First-principles data

Q: What does ωB97M-V//ωB97X-D3(BJ) give for the gas-phase dissociative ionization e⁻ + TeH(NMe2) → Te(NMe2) + H⁺ + 2 e⁻ (remark: not checked against measurements)?
A: The thermochemical threshold energy at 0 K is 15.97 eV.

Task: estimate the RPBE ΔSCF on r2SCAN+rVV10 geometries result for a surface Co atom (bonded to H and 9 Co, and to As of the adsorbate; 0.1 Å above the adsorbate-free surface's top heavy atom) beside reacted AsH3 (split into As (on Co) and 3 × H (on Co)) on uncovered (0001) face of cobalt (coverage 1.19 per nm²) (remark: its lab check passed, but had no case like this; other products may be lower; about the mean of a spin-split line).
Answer: core-level Co 2p3/2 binding-energy shift (relative to the substrate's own line) -0.13 eV

Task: estimate the RPBE//rev-vdW-DF2 result for H₂_ads + F_ads -> HF_ads + H_ads on Mo₃Si(110) (Si-terminated) (remark: not checked against measurements).
Answer: reaction energy (each species adsorbed separately) 1.23 eV

Task: estimate the r2SCAN+rVV10//rev-vdW-DF2 result for scission of surface-bound CCHCCHCHCC into surface-bound CCHCHCCHC and a carbon adatom on Ru(0001) (remark: not checked against measurements).
Answer: reaction energy (each species adsorbed separately) -0.81 eV

Task: estimate the CCSD(T)//ωB97X-D3(BJ) result for the gas-phase dissociation GaMe(PH3) → GaMe + PH3 (remark: not checked against measurements).
Answer: bond dissociation energy at 0 K 0.10 eV

Task: estimate the r2SCAN + T-matrix and Boltzmann transport result for Sb on the Mg site in B1 MgO (charge +3, no free-carrier scattering) (remark: this method missed its lab check on dopants that give free carriers; the defect's scattering is probably a little low).
Answer: lattice thermal conductivity at 300 K (1e17 defects/cm³) 53.7 W/(m K), lattice thermal conductivity at 300 K (1e18 defects/cm³) 53.4 W/(m K), lattice thermal conductivity at 300 K (1e19 defects/cm³) 50.7 W/(m K), lattice thermal conductivity at 300 K (1e20 defects/cm³) 36.2 W/(m K) and lattice thermal conductivity at 300 K (1e21 defects/cm³) 14.8 W/(m K)

Q: What does PBE0-D3(BJ)//ωB97X-D3(BJ) give for the gas-phase dissociative electron attachment e⁻ + nOctSH → CH3CH2CH2CH2CH2CH2CH2CH2S⁻ + H (parent molecule: 1-octanethiol) (remark: not checked against measurements)?
A: The thermochemical threshold energy at 0 K is 1.69 eV.

Q: What does harmonic transition-state theory on r2SCAN+rVV10//rev-vdW-DF2 give for the transfer of one oxygen atom from adsorbed MoO(NH) to the Mo/N-terminated β-Mo₂N(001) surface to leave adsorbed Mo(NH) (remark: the same calculation in rev-vdW-DF2 missed its lab check on barriers; the program warned about an electronic state; the saddle has no imaginary mode on a rigid slab)?
A: The log10 of the backward rate constant in s⁻¹ (300 °C, per site at unit coverages) is 8.5.

Task: estimate the HSE06 result for N on the O site complexed with N on the O site in alpha-Al₂O₃ [R3̄c] (charge -1, spin 1/2, about C1 symmetry, nucleus: Al with 5 O at 1.87 to 1.98 Å and 1 N at 1.88 Å, 1.88 Å from the atom with the most spin) (remark: the isotropic part lacks core polarization).
Answer: principal ²⁷Al hyperfine value (smallest in size) -14.7 MHz, principal ²⁷Al hyperfine value (middle in size) -18.9 MHz and principal ²⁷Al hyperfine value (largest in size) -19.5 MHz

Q: What does r2SCAN+rVV10 give for As on the In site in zinc-blende InSb [F4̄3m]?
A: The distance from the As atom to its nearest neighbour, Sb (charge +2) is 2.74 Å and the displacement of the As atom from the lattice site (charge +2) is 0.00 Å.

Task: estimate the HSE06 result for C on the N site complexed with C on the N site in sinoite (Si₂N₂O) (charge +1, spin 1/2, about C1 symmetry, nucleus: Si with 1 O at 1.61 Å, 2 N at 1.72 Å and 1 C at 1.87 Å, 1.87 Å from the atom with the most spin) (remark: this charge is never the stable one).
Answer: net spin on the atom (in its Voronoi cell) 0.002 electrons, net s spin on the atom (in its PAW sphere) -0.003 electrons, net p spin on the atom (in its PAW sphere) -0.008 electrons and net d spin on the atom (in its PAW sphere) 0.003 electrons

Q: What does harmonic transition-state theory on r2SCAN+rVV10//rev-vdW-DF2 give for Cu(CH₃CH(CH₃)NC(CH₃)NC(CH₃)CH₃)* → Cu* + CH₃CH(CH₃)NC(CH₃)NC(CH₃)CH₃* on Cu(111) (remark: the same calculation in rev-vdW-DF2 missed its lab check on barriers)?
A: The log10 of the forward rate constant in s⁻¹ (200 °C) is 1.5, the log10 of the forward rate constant in s⁻¹ (300 °C) is 3.0, the log10 of the forward rate constant in s⁻¹ (400 °C) is 4.1 and the log10 of the backward rate constant in s⁻¹ (300 °C, per site at unit coverages) is 10.8.

Q: What does r2SCAN give for w-GaN:B with B at 12.5% of cation sites (stress-free, one quasi-random Ga42B6N48 cell, single domain) (remark: not checked against measurements)?
A: The piezoelectric constant e31 is -0.24 C/m², the piezoelectric constant e15 is -0.17 C/m² and the piezoelectric constant e31,f of a clamped film is -0.25 C/m².

Task: estimate the r2SCAN result for oxygen vacancy (V_O) close to the interface between amorphous HfO₂ and amorphous In₃GaZn₂O₈ (1.2 Å into the amorphous In3GaZn2O8 from interface 1, total charge +2, reaction: H in the O vacancy + H on a nearby anion → the vacancy + H2) (remark: one path at one site in one model; the H2 is bound to the site; only H's modes are counted; not checked against measurements).
Answer: zero-point correction to the forward barrier (with hydrogen) -0.079 eV, zero-point correction to the forward barrier (with deuterium) -0.056 eV, zero-point correction to the reverse barrier (with hydrogen) -0.011 eV, zero-point correction to the reverse barrier (with deuterium) -0.008 eV, zero-point correction to the reaction energy (with hydrogen) -0.067 eV and zero-point correction to the reaction energy (with deuterium) -0.048 eV

Q: What does r2SCAN+rVV10 give for a self-supporting (101)-cut sheet of tetragonal anatase (I41/amd) TiO₂ made up of 4 layers of cations (2×1 cell, with 1 × (O replaced by 2 F) on each face per 39 Å² cell) (remark: not checked against measurements; the k-mesh can miss a band edge)?
A: The electron affinity (from the bulk band edge, mean of both faces) is 6.24 eV.

Q: What does ωB97M-V//ωB97X-D3(BJ) give for gaseous MoCl2(OMe) (name: dichloro(methoxo)molybdenum)?
A: The ground-state spin multiplicity is 4.

Task: estimate the r2SCAN+rVV10 result for an AbA BcB AbA BaB stacked WSe₂ homostructure of 4 layers (sites lettered from the bottom, anions in capitals) (remark: not checked against measurements).
Answer: interlayer binding energy (per interface) 22.03 meV/Å², electrostatic potential step (vacuum above minus below) 0.6 mV and out-of-plane 2D polarization (positive upward) 0.005 pC/m

Task: estimate the a collision-limit estimate on ωB97M(2)//PBE0-D3(BJ) result for the gas-phase reaction Cu(acac)(PF3) → Cu(acac) + PF3 (acac: acetylacetonato) (remark: not checked against measurements).
Answer: log10 of an upper bound on the high-pressure rate constant in s⁻¹ (200 °C) 0.5, log10 of an upper bound on the high-pressure rate constant in s⁻¹ (300 °C) 3.5 and log10 of an upper bound on the high-pressure rate constant in s⁻¹ (400 °C) 5.6

Q: What does PBEsol give for migration of the F interstitial in fcc Ir [Fm3̄m] (path: the lowest for long-range travel) (remark: this method missed its lab check)?
A: The migration volume (positive if pressure raises the barrier) is -0.1 Å³, the slope of the migration barrier with tensile biaxial strain in the (111) plane (minimum over orientations) is -15 meV/%, the slope of the migration barrier with tensile biaxial strain in the (111) plane (maximum over orientations) is 19 meV/%, the slope of the migration barrier with tensile strain under uniaxial stress along [100] (minimum over orientations) is -17 meV/% and the slope of the migration barrier with tensile strain under uniaxial stress along [100] (maximum over orientations) is 37 meV/%.

Q: What does LAK with a full core hole on r2SCAN geometries give for an O atom (neighbours Zn at 2.08 Å (which has 5 O), Zn at 2.09 Å (5 O), In at 2.10 Å (5 O), In at 2.12 Å (5 O)) in amorphous InZnO_x (In/Zn = 1/3) (defect-free, quenched sample 2, 1 eV broadening, energy scale calibrated to ZnO's measured peak) (remark: such values missed their lab check; a learned potential made the glass)?
A: The onset of the O K-edge absorption (where the cross-section reaches 0.25 Mb) is 531.10 eV, the centroid of the O K-edge absorption (over 528 to 548 eV) is 538.58 eV, the peak energy of the O K-edge absorption (1st of 3 peaks) is 532.4 eV, the peak energy of the O K-edge absorption (2nd of 3 peaks) is 533.7 eV and the peak energy of the O K-edge absorption (3rd of 3 peaks) is 539.2 eV.

Q: What does ωB97X-D3(BJ) give for gaseous Ir(O2CH)2⁻ (singlet, anion of: bis(formato)iridium) (remark: a ground state's spin is unsure)?
A: The Hirshfeld charge on the Ir atom is -0.18 e and the Hirshfeld charge on each formato ligand is -0.41 e.

Q: What does r2SCAN+rVV10 give for Si(111):Cl, one Cl on each top Si atom, after substituting F for 0.9 Cl per nm² (1.15 nm² cell) (remark: from a provisional projection)?
A: The mean ICOHP of the intact back bonds to Si before the modification (surface Si bonded to 1 F of the added atoms) is -5.52 eV and the mean ICOHP of the intact back bonds to Si after the modification (surface Si bonded to 1 F of the added atoms) is -5.65 eV.

Q: What does r2SCAN give for Cl on O's site in amorphous Ga-Zn oxide (Ga:Zn = 1:1) (at an O site originally bonded to Ga at 1.84 Å, Ga at 1.89 Å, Zn at 1.91 Å) (remark: a learned potential made the glass; not checked against measurements; one site in one model; in a larger cell the conduction band may take its electrons; includes a lasting rearrangement of the glass)?
A: The transition level below conduction band (+1/-1) is -0.17 eV.

Q: What does r2SCAN on r2SCAN+rVV10 geometries give for intact adsorbed SiF4 on (0001) face of beta-Si₃N₄ bearing 6.0 NH₂ and 6.0 NH species per square nanometre (coverage 0.67 per nm²)?
A: The shift of the vacuum level by the adsorbate (relative to the adsorbate-free surface) is 1.16 eV.

Q: What does r2SCAN with semicore states give for a Zn atom (bonded to 4 O at 1.97 to 1.99 Å) in amorphous indium gallium zinc oxide with an atomic ratio of In:Ga:Zn = 1:3:6 (defect-free, quenched sample 4) (remark: such values missed their lab check; a learned potential made the glass)?
A: The quadrupole coupling C_Q of ⁶⁷Zn is -10.1 MHz.

Q: What does HSE06 on r2SCAN+rVV10 geometries give for a free-standing wurtzite (P6_3mc) ZnO(0001) slab with 2 cation layers (2×2 cell, with 2 × (F⁻ added on the positive face and H⁺ added on the negative face) per 36 Å² cell) (remark: not checked against measurements; sensitive to the arrangement of H; the k-mesh can miss a band edge)?
A: The ionisation energy (polarization's positive face) is 7.54 eV, the ionisation energy (polarization's negative face) is 5.94 eV, the electron affinity (polarization's positive face) is 4.28 eV, the electron affinity (polarization's negative face) is 2.68 eV and the calculated band gap (counting any surface states) is 3.26 eV.

Q: What does HSE06 on r2SCAN geometries give for a Ga atom (with a share of the trapped electrons; neighbours O at 1.86, 1.89 and 1.91 Å; nearest metal Ga at 2.57 Å; 1.57 Å from the defect) at an O vacancy (charge 0; the missing O was bonded to 2 Ga and 1 Zn; nearest metals Ga at 1.4 Å, Ga at 1.6 Å, Zn at 2.2 Å, Ga at 3.3 Å and In at 3.3 Å) in InGaZnO₄ in a low-density amorphous state at 5.24 g/cm³ (remark: such values missed their lab check; a learned potential made the glass; the sign means little, as η is near 1)?
A: The quadrupole coupling C_Q of ⁷¹Ga is -18.9 MHz and the field-gradient asymmetry η is 0.91.

Task: estimate the r2SCAN+rVV10 result for the etch step (*O)SiF3 + PF5(g) → *OPF4 + SiF4(g) (PF5 breaking the last Si-O back bond; once the site has reacted with 2 HF) on noncrystalline SiO₂ surface with 4.1 OH per 100 Å² (at the Si that starts bonded to F at 1.56, F at 1.57, F at 1.57 and O at 1.60 Å, whose 1.60 Å bond breaks, 1.45 nm² cell) (remark: one patch of a glass that a learned potential made; one site of one small amorphous model; the surface is metastable, as it has a lower form).
Answer: length of the new O-P bond in the product 1.55 Å

Q: What does r2SCAN give for F on O's site in amorphous In-Ga-Zn oxide (In:Ga:Zn = 1:2:1) (at an O site originally bonded to Ga at 1.95 Å, Ga at 1.98 Å, Zn at 2.03 Å, In at 2.16 Å, Fermi level at the conduction band minimum, against ½F2 and ½O2) (remark: a learned potential made the glass; not checked against measurements; one site in one model; in a larger cell the conduction band may take its electrons; the ion has left its site, so it's more like an interstitial near a neutral vacancy)?
A: The formation energy (charge -1) is 0.84 eV.

Task: estimate the r2SCAN result for C_i near the SiO₂/4H-SiC interface, polar (0001) and (000-1) faces (2.2 Å into the amorphous SiO2 from interface 2, the C face, (000-1), of 4H-SiC against SiO2, bonded to 2 O + 1 Si at charge +2, bonded to 1 O + 2 Si at charge -2, Fermi level at the VBM of 4H-SiC, against graphite) (remark: one site in one model; not checked against measurements).
Answer: formation energy (charge +2) 3.92 eV, formation energy (charge -1) 7.00 eV and formation energy (charge -2) 10.59 eV

Task: estimate the PBE0-D3(BJ)//ωB97X-D3(BJ) result for gaseous Hf(OiPr) (name: isopropoxohafnium) (remark: not checked against measurements).
Answer: vertical ionization energy 6.14 eV and adiabatic ionization energy 5.96 eV

Q: What does rev-vdW-DF2 give for the reaction CH2CHC* → CHCHC* + H* on Si-terminated C49-TiSi2(021) (axes a < c < b) (remark: not checked against measurements)?
A: The reaction energy (each species adsorbed separately) is -0.24 eV.